DFT results

Q: What does r2SCAN molecular dynamics give for the recoil ejection of Hf from the surface of reconstructed bare monoclinic HfO2(001) with O then replaced by S at 8.5 per nm² (kick along the outward normal to the Hf atom, which has 2 Hf-O and 4 Hf-S bonds to the surface and lies 1.38 Å below the highest atom, 1.06 nm² cell at 0 K, one trajectory after a recoil of 14.1 eV, the departing fragment being the kicked atoms with any ligands that hung on them, less any that have broken away) (remark: may be off, as the trajectory didn't conserve energy well)?
A: The magnetization inside the outgoing fragment's atomic spheres at 14.71 fs is 0.00 μ_B, the magnetization inside the outgoing fragment's atomic spheres at 27.79 fs is 0.00 μ_B, the magnetization inside the outgoing fragment's atomic spheres at 45.26 fs is 0.00 μ_B, the magnetization inside the outgoing fragment's atomic spheres at 63.25 fs is 0.00 μ_B, the magnetization inside the outgoing fragment's atomic spheres at 81.25 fs is 0.00 μ_B and the magnetization inside the outgoing fragment's atomic spheres at 102.25 fs is 0.00 μ_B.

Task: estimate the r2SCAN molecular dynamics result for the recoil ejection of TiO3 from the surface of initially bare TiN(100) with 8.4 O_N substitutions per nm² (one trajectory at a recoil energy of 23.21 eV, collective outward-normal kick to TiO3 including bridging ligands, 2 Ti-N and 12 O-Ti surface bonds, Ti 0.36 Å below the highest atom, 0.71 nm² cell, 0 K, departing species defined as the kicked atoms and any ligands hanging on them, excluding any that split off).
Answer: magnetization inside the outgoing fragment's atomic spheres at 7.99 fs 0.00 μ_B, magnetization inside the outgoing fragment's atomic spheres at 16.32 fs 0.82 μ_B, magnetization inside the outgoing fragment's atomic spheres at 24.79 fs 0.77 μ_B, magnetization inside the outgoing fragment's atomic spheres at 34.92 fs 0.65 μ_B, magnetization inside the outgoing fragment's atomic spheres at 47.18 fs 0.05 μ_B and magnetization inside the outgoing fragment's atomic spheres at 60.99 fs 0.04 μ_B

Task: estimate the r2SCAN molecular dynamics result for the recoil ejection of Ge from the surface of adsorbate-free rutile GeO2(110) (kick along the outward normal to the Ge atom, which has 6 Ge-O bonds to the surface and lies 1.09 Å below the highest atom, 1.07 nm² cell at 0 K, one trajectory after a recoil of 9.053 eV, the departing fragment being the kicked atoms with any ligands that hung on them, less any that have broken away) (remark: may be off, as the trajectory didn't conserve energy well).
Answer: magnetization inside the outgoing fragment's atomic spheres at 195.11 fs 0.00 μ_B

Task: estimate the r2SCAN molecular dynamics result for the recoil ejection of SiF3 from the surface of α-cristobalite SiO2(101) with 4.9 F per nm², then modified (O replaced by 2 F: 3.7 per nm²) (kick along the outward normal to the group SiF3 as a whole, which has 1 Si-O bond to the surface and whose Si lies 1.02 Å below the highest atom, 1.63 nm² cell at 0 K, one trajectory after a recoil of 10.96 eV, the departing fragment being the kicked atoms with any ligands that hung on them, less any that have broken away).
Answer: magnetization inside the outgoing fragment's atomic spheres at 192.45 fs 0.02 μ_B and magnetization inside the outgoing fragment's atomic spheres at 240.45 fs 0.02 μ_B